Computed values

thermal ALD of Rh on Rh(211) from Rh(C2H4)2(acac), then H2, doses: 10 Pa for 2 s then 100 Pa for 10 s, with 5 s purges, acac: acetylacetonate / a mean-field microkinetic model on RPBE//rev-vdW-DF2 (worse than guessing on published processes) (remark: this model missed its lab check; every site acts as a step edge in the model; the model has no sink for the precursor's carbon, so any that stays limits growth; saturation is unsure, as dense layers rebuild the surface; no growth of Rh; that may be false, as this functional puts deposition too far uphill; not yet steady) / net Rh growth per cycle (100 °C) 0.0068 atoms/nm²
thermal ALD of RhSi on Si-terminated MnP-type RhSi(011) (axes b < a < c) from Rh(acac)(CO)2, then SiCl4, then H2, doses: 10 Pa for 2 s then 100 Pa for 10 s then 100 Pa for 10 s, with 5 s purges, acac: acetylacetonate / a mean-field microkinetic model on r2SCAN+rVV10//rev-vdW-DF2 (worse than guessing on published processes) (remark: this model missed its lab check; growth from the precursor alone may be false; the precursor already loosens a ligand as it lands; the model has no sink for the precursor's carbon, so any that stays limits growth; no growth of RhSi, with solid SiO2 favoured; that may be false, as this functional puts deposition too far uphill; not yet steady) / net Rh growth per cycle (300 °C) 0.00 atoms/nm² / net Si growth per cycle (300 °C) 0.021 atoms/nm²